C4 Cr1 in Pnnm, fixed CrB4 cell by PBEsol+DMFT -> maximum long-time d-shell magnetic moment in the paramagnetic phase 0.276 μ_B, max. instantaneous d moment 1.869 μ_B, quasiparticle mass enhancement factor m*/mb 1.240
Ru2 Si3 in P63/mmc by PBEsol+DMFT -> maximum long-time d-shell magnetic moment in the paramagnetic phase 0.050 μ_B, max. instantaneous d moment 1.398 μ_B, quasiparticle mass enhancement factor m*/mb 1.096
AuCd-type MoIr, -3% axial strain in the [001] direction by PBEsol+DMFT -> maximum long-time d-shell magnetic moment in the paramagnetic phase 0.109 μ_B, max. instantaneous d moment 1.759 μ_B, quasiparticle mass enhancement factor m*/mb 1.075
Al1 Ru2 Sc2 in Immm by PBEsol+DMFT -> maximum long-time d-shell magnetic moment in the paramagnetic phase 0.087 μ_B, max. instantaneous d moment 1.457 μ_B, quasiparticle mass enhancement factor m*/mb 1.110
Fe1 Mn4 in I4/m, fixed FeNi4 cell by PBEsol+DMFT -> maximum long-time d-shell magnetic moment in the paramagnetic phase 0.719 μ_B, max. instantaneous d moment 2.160 μ_B, quasiparticle mass enhancement factor m*/mb 1.885
MoW5 in C2/m by PBEsol+DMFT -> maximum long-time d-shell magnetic moment in the paramagnetic phase 0.041 μ_B, max. instantaneous d moment 1.712 μ_B, quasiparticle mass enhancement factor m*/mb 1.016
Li3 Nb1 S3 Te1 in R3m, +1% equibiaxial strain in (0001) by PBEsol+DMFT -> maximum long-time d-shell magnetic moment in the paramagnetic phase 0.061 μ_B, max. instantaneous d moment 1.668 μ_B
Co1 Pt4 in I4/m by PBEsol+DMFT -> maximum long-time d-shell magnetic moment in the paramagnetic phase 1.663 μ_B, max. instantaneous d moment 1.927 μ_B, quasiparticle mass enhancement factor m*/mb 2.792